Simulation summary

Q: What does r²SCAN+rVV10 give for EuBe2N2 [I4/mcm] (remark: the magnetic order is undecided)?
A: The net magnetic moment is 1.40 μB/atom.

Q: What does r²SCAN+rVV10 give for Y5In2O [Pnma, orthorhombic] (remark: the magnetic order is undecided)?
A: The net magnetic moment is 0.12 μB/atom.

Task: estimate the r²SCAN+rVV10 result for CdGe2Te3 [Immm, orthorhombic].
Answer: net magnetic moment 0.00 μB/atom

Q: What does DFT-HSE06 give for Rb2ZnSnTe4 [I-42m, tetragonal]?
A: The net magnetic moment is 0.00 μB/atom.

Task: estimate the DFT-r2SCAN result for LaNi4As2 [P4_2/mnm, tetragonal] (remark: the magnetic order is undecided).
Answer: net magnetic moment 0.08 μB/atom

Task: estimate the DFT-r2SCAN result for LaAsS [Pnma, orthorhombic].
Answer: net magnetic moment 0.00 μB/atom

Q: What does DFT-r2SCAN give for ScMn6Si6 [P6/mmm, hexagonal]?
A: The net magnetic moment is 0.00 μB/atom.

Task: estimate the DFT-r2SCAN result for VSi23O48 [P1, triclinic] (remark: the magnetic order is undecided).
Answer: net magnetic moment 0.01 μB/atom